crystal & space group & system & theory & remark & conduction band minimum below the vacuum level [eV] \\
\hline
(10-10)-oriented NaGeSb surface & P63mc, #186 & 7.0 Å film & DFT (PBEsol) & - & 3.4 \\
CaPb2Te3 & Immm & (010) surface, 16.0 Å film & hybrid DFT (HSE06) & - & 3.2 \\
Ga6Te5Se & - & isolated sheet & DFT (r2SCAN) & doubtful & 3.5 \\
In7GaSe8 & R3m & sheet, 1 layer & HISS & doubtful & 4.1 \\